compound	space group	system	method	calculated energy gap [eV]
Cs2SnBrI3	Immm, #71	(1 0 0) surface plane, 8.6-Å-thick slab	HISS	2.03
Zr3GaN	Cmcm	(110) surface, 9.7 Å film	HSE06	0.00
Ca4Sn2N	I4_1/amd, #141	(0 0 1) surface plane, 14.3-Å-thick slab	HSEsol	0.00
Ta2Fe3Ga	P6_3/mmc, #194	(10-10) surface plane, 12.5-Å-thick slab	HSE06	0.00